Within Stillinger-Weber (force field), ordered Cd0.8Zn0.2S0.2Te0.8 (R3m) (remark: without LO-TO splitting) is found to have a maximum zone-center phonon frequency (no LO-TO splitting) of 337 cm-1. Within DFT (PBEsol), Ba5S4Se (C2/m) is found to have a v_t (polycrystal) of 2.347 km s⁻¹ and a θ_D^el of 243.8 K. Ta2Pd (Fmmm) was studied in PET-OMat-S (machine-learned potential), where its minimum optical phonon frequency ω_min at the Γ point (imaginary modes negative) equals 69.14 cm-1. YAlTe2 (Pm) was studied in PET-MAD-S 1.6 (machine-learned potential) (remark: without LO-TO splitting), where its maximum zone-center phonon frequency (no LO-TO splitting) equals 297 cm-1.